First-principles data

According to DFT-r2SCAN, TaNbNiAl (space group #216) has a mass density of 9.679 g/cm³, a mean NN distance of 2.716 Å, a lattice parameter a of 6.272 Å and an average nearest-neighbor distance at the 8-coordinate Nb site of 2.716 Å.